Formula; Symmetry; Case; experiment; Functional; Remark; Result
monoclinic zinc tungstate; -; uniaxial [010] strain of -2%; "unstrained ZnWO4 (wolframite, P2/c): highest zone-centre phonon = 906.9 cm⁻¹ (highest Raman-active mode (Ag); infrared modes not listed, Raman spectroscopy)"; HSE06; without LO-TO splitting; ω_max(Γ) 931 cm⁻¹
ZrCo2As2; I4/mmm, tetragonal; -; -; HSE06; without LO-TO splitting; ω_max(Γ) 333 cm⁻¹
Rh4Ni; C2/m, monoclinic; -; -; AM05; -; "density of electronic states g(E) within roughly 0.4 eV on either side of the Fermi level 1.483 states/eV per atom; spin polarisation near the Fermi level -6.84 %; largest on-site spin moment 0.462 μB"
SrNi2Si2N; I4/mmm, tetragonal; -; -; HSE06; -; K0 134 GPa
Ba3Zn2; P-3m1; -; -; AM05; -; E_form 0.0 eV per atom
Hf3CO2; Immm, orthorhombic; (001) in-plane biaxial strain of -1%; -; HISS+SOC; -; "density of electronic states g(E) within roughly 0.2 eV on either side of the Fermi level 0.204 states/eV per atom; E_strain 3.492 meV per atom; avg. in-plane stress (+ = tension) -4.619 GPa"
TaSi3C4; R3m, rhombohedral; -; -; HSE06; -; calculated Eg 0.0 eV
Hf4SiC2P; P-6m2, hexagonal; -; -; PBEsol; -; "density of electronic states g(E) within roughly 0.2 eV on either side of the Fermi level 0.329 states/eV per atom; Voigt–Reuss–Hill shear modulus 121.7 GPa; polycrystalline Young's modulus (Hill) 298.4 GPa; elastic tensor component C11 308.8 GPa; elastic tensor component C12 89.65 GPa; elastic tensor component C13 126.2 GPa"
SrAs2Se3S; P1, triclinic; -; -; HSE06; doubtful: it includes the strain energy of another functional's geometry; mixing energy relative to SrAs2S4 and SrAs2Se4 in the P1 structure -10.93 meV per atom
Sr3Ga3Ge2SbO14; P321; -; -; HSE06; -; calculated lowest direct bandgap 5.158 eV
K2Al2P2S; C2/m, monoclinic; -; -; B1WC; -; calculated Eg 3.0 eV
PtAuGa; P63/mmc, hexagonal; -; -; rev-vdW-DF2; -; calculated Eg 0.0 eV
Mg2Sc2Ni; I4/mmm, tetragonal; (001) in-plane biaxial strain of -2%; -; LDA; -; "density of electronic states g(E) within roughly 0.2 eV on either side of the Fermi level 0.624 states/eV per atom; avg. in-plane stress (+ = tension) -1.302 GPa"
LuMn2Si2; I4/mmm, tetragonal; -; -; PBEsol; -; total magnetic moment per atom 0.7 Bohr magnetons per atom
Al3As2Sb; I-4m2; -; -; PET-OMat-S (machine-learned potential); -; E_form -0.3 eV per atom
Sn5GeSi3C; Cm, monoclinic; -; -; HSE06; -; cell volume per atom 25 A^3/atom
MgCuP; P63mc, hexagonal; -; -; PBE0; -; calculated lowest direct bandgap 1.888 eV
Cu2AlGaS2Se2; C2, monoclinic; -; -; r2SCAN; -; "Γ-point frequency of the computational cell's topmost phonon branch 417.4 cm⁻¹; mixing energy relative to CuAlSSe and CuGaSSe in the I212121 structure 1.139 meV per atom"
Mg7Sn; Fm-3m, cubic; -; -; PET-MAD-S 1.6 (machine-learned potential); -; K0 41 GPa
Cu3Au-type ScIr3; -; -; -; r2SCAN; -; minimum optical phonon frequency ω_min at the Γ point (imaginary modes negative) 122.5 cm⁻¹
YHCl2; P63/mmc, hexagonal; -; -; optB88-vdW; -; CBM effective mass 1.30 m₀
TaNi5Al4; P4/mmm, tetragonal; -; -; HSE06; -; density of electronic states g(E) within roughly 0.2 eV on either side of the Fermi level 0.388 states/eV per atom
LaPtSi3; I4mm; -; -; r2SCAN; -; E_form -0.9 eV per atom
VRuIrPt; Pmmm, orthorhombic; -; -; r2SCAN; -; "polycrystalline shear wave velocity 3.556 km s⁻¹; θD from elastic constants 488.2 K"
PbSO; P21212, orthorhombic; -; -; r2SCAN; -; "ρ 6.584 g/cm3; average distance from each atom to its closest neighbor 2.111 Å; a-axis lattice constant 4.837 Å; b 5.994 Å; lattice parameter c 8.881 Å; average distance from O to its 3 nearest neighbors 2.227 Å"
RbSrH2F; P4/mmm, tetragonal; -; -; HSE06+BSE; -; "ground-state direct-exciton binding energy 0.891 eV; first bright exciton energy EX 2.854 eV; refractive index n at 589 nm with electron-hole interaction 1.881"
MoW3Ir2Ni2; Fmm2, orthorhombic; -; -; optPBE-vdW; -; calculated Eg 0.0 eV
Mg2CuGaTe4; I-42m, tetragonal; -; -; PET-OMAD-S (machine-learned potential); -; "elastic tensor component C44 19.69 GPa; Poisson's ratio (Voigt–Reuss–Hill average) 0.336; polycrystalline longitudinal sound velocity 3.639 km s⁻¹; polycrystalline shear wave velocity 1.808 km s⁻¹; θD from elastic constants 194.4 K"
Mo6AlGe; Pm-3, cubic; -; -; mBEEF; -; cell volume per atom 15 A^3/atom
Zr4B2TeSe; P-6m2, hexagonal; -; -; r2SCAN; -; intrinsic resistivity at 300 K 40 μΩ cm
scandium arsenate; P21/c, monoclinic; -; -; PBEsol; -; CBM effective mass 0.51 m₀
NbSiSb; P4/nmm, tetragonal; -; -; PET-MAD-S 1.6 (machine-learned potential); -; minimum optical phonon frequency ω_min at the Γ point (imaginary modes negative) 117.2 cm⁻¹